DFT results

HSE06 ΔSCF on r2SCAN geometries gives the O atom (of those within 4 Å) whose 1s level changes most at an O vacancy (charge +2) in underdense amorphous InGaZnO4 of density 5.53 g/cm³ (remark: not checked against measurements; a learned potential made the glass; some sites include a lasting rearrangement of the glass) an O 1s binding energy shift scatter (1σ, 33 sites) of 0.59 eV.
LAK ΔSCF on r2SCAN geometries gives a hydroxyl's O at an O vacancy holding two H (charge +2) in amorphous 1:1:2 indium-gallium-zinc oxide (remark: a learned potential made the glass; some sites include a lasting rearrangement of the glass) an O 1s binding energy shift scatter (1σ, 8 sites) of 0.30 eV.
LAK ΔSCF on r2SCAN geometries predicts that the O atom (of those within 4 Å) whose 1s level changes most at an O vacancy holding one H (charge +1) in amorphous In-Ga-Zn oxide (In:Ga:Zn = 1:4:1) (remark: not checked against measurements; a learned potential made the glass; some sites include a lasting rearrangement of the glass) has an O 1s binding energy shift scatter (1σ, 24 sites) of 0.48 eV.
HSE06 ΔSCF on r2SCAN geometries predicts that the O atom (of those within 4 Å) whose 1s level changes most at interstitial H (charge -1) in amorphous 10:1:1 indium-gallium-zinc oxide (remark: not checked against measurements; a learned potential made the glass; some sites aren't minima in HSE06; some sites include a lasting rearrangement of the glass; most sites probably have a lower form) has an O 1s binding energy shift scatter (1σ, 28 sites) of 0.44 eV.
r2SCAN ΔSCF predicts that the O atom (of those within 4 Å) whose 1s level changes most at an O vacancy holding one H (charge -1; with two electrons trapped on metals) in non-crystalline In-Zn oxide of metal composition In:Zn = 2:1 (remark: not checked against measurements; a learned potential made the glass; most sites may ionize in a larger cell; some sites aren't minima in HSE06; some sites include a lasting rearrangement of the glass; most sites are probably less stable than at charge +1) has an O 1s binding energy shift scatter (1σ, 22 sites) of 0.40 eV.
r2SCAN ΔSCF predicts that a hydroxyl's O at an O vacancy holding two H (charge +2) in amorphous 1:3:6 indium-gallium-zinc oxide (remark: a learned potential made the glass; some sites aren't minima in HSE06; some sites include a lasting rearrangement of the glass) has an O 1s binding energy shift scatter (1σ, 8 sites) of 0.43 eV.
LAK ΔSCF on r2SCAN geometries predicts that the O atom (of those within 4 Å) whose 1s level changes most at an O vacancy holding one H (charge -1; with two electrons trapped on metals) in non-crystalline Ga-Zn oxide of metal composition Ga:Zn = 1:1 (remark: not checked against measurements; a learned potential made the glass; some sites may ionize in a larger cell; some sites aren't minima in HSE06; some sites include a lasting rearrangement of the glass) has an O 1s binding energy shift scatter (1σ, 27 sites) of 0.41 eV.